First-principles data

Compound	Symmetry	Theory	Result
PtAuSn4	P4/mmm	DFT-r2SCAN	avg. Bader charge (Pt) -1.23 e; avg. Bader charge (Au) -0.97 e; avg. Bader charge (Sn) 0.55 e
aluminogermanate sodalite Na4Al3Ge3O12Cl	-	DFT-r2SCAN	avg. Bader charge (Na) 0.89 e; avg. Bader charge (Al) 2.57 e; avg. Bader charge (Ge) 2.51 e; avg. Bader charge (O) -1.50 e; avg. Bader charge (Cl) -0.88 e
Pb2HgO2Cl2	C2/m	r2SCAN+rVV10	avg. Bader charge (Pb) 1.37 e; avg. Bader charge (Hg) 0.94 e; avg. Bader charge (O) -1.13 e; avg. Bader charge (Cl) -0.72 e
V2Mo5	C2/m	DFT-r2SCAN	avg. Bader charge (V) 0.70 e; avg. Bader charge (Mo) -0.28 e